Within r2SCAN, LiSrSb [Pnma, No. 62] is found to have a magnetization M of 0.00 μB/atom.

ScTiO3 [Pnma, No. 62] was studied in r2SCAN, where its magnetization M equals 0.20 μB/atom.

Within r2SCAN, CsNiPd14BS2 [P1, No. 1] (remark: the magnetic order is undecided) is found to have a magnetization M of 0.13 μB/atom.

Cs2CaCl4 [Pnma, No. 62] was studied in r2SCAN, where its magnetization M equals 0.00 μB/atom.

Ba2LaV2O7 [I4/mmm, No. 139] was studied in r2SCAN, where its magnetization M equals 0.00 μB/atom.

Within PBEsol, In2W3O12 [P213] is found to have a magnetization M of 0.00 μB/atom.

Within r2SCAN, MnGeTe2 [R-3m, No. 166] is found to have a magnetization M of 0.00 μB/atom.

palmierite-type barium orthovanadate was studied in r2SCAN+U, where its magnetization M equals 0.00 μB/atom.

Zn2InTaO6 [R3, No. 146] was studied in HSE06, where its magnetization M equals 0.00 μB/atom.

TbLu3Fe4Si8 [Pmm2, No. 25] was studied in r2SCAN (remark: 4f moments left out), where its magnetization M equals 0.00 μB/atom.

BaSrZnTeO6 [R-3, No. 148] was studied in r2SCAN+rVV10, where its magnetization M equals 0.00 μB/atom.

BaSc2Zr2C3 [P2_1/m, No. 11] was studied in PBEsol, where its magnetization M equals 0.00 μB/atom.

ScHfTi2N4 [R3m] was studied in r2SCAN, where its magnetization M equals 0.00 μB/atom.

Within r2SCAN, Cs2Pd9Pt6Te30 [P-31m, No. 162] is found to have a magnetization M of 0.00 μB/atom.

Within r2SCANh, tetragonal silver indium selenide is found to have a magnetization M of 0.00 μB/atom.

Na2FeAlO4 [Pc] was studied in r2SCAN+U, where its magnetization M equals 0.00 μB/atom.

V7(BO3)8 [P1, No. 1] was studied in r2SCAN+U, where its magnetization M equals 0.28 μB/atom.

scandium oxyiodide [P2_1/c, No. 14] was studied in HSE06, where its magnetization M equals 0.00 μB/atom.

LiBaLaMoO6 [R3] was studied in r2SCAN, where its magnetization M equals 0.00 μB/atom.

CuAu [Pmma, No. 51] was studied in r2SCAN, where its magnetization M equals 0.00 μB/atom.

Within r2SCAN, Ba3Ir2O9 [R-3c, No. 167] is found to have a magnetization M of 0.00 μB/atom.

Na3Pt [P63/mmc] was studied in r2SCAN+rVV10, where its magnetization M equals 0.00 μB/atom.

Within r2SCAN, Er3Pt4 [R-3] (remark: 4f moments left out) is found to have a magnetization M of 0.00 μB/atom.

Within r2SCAN, K16BiV15O48 [Pm, No. 6] is found to have a magnetization M of 0.00 μB/atom.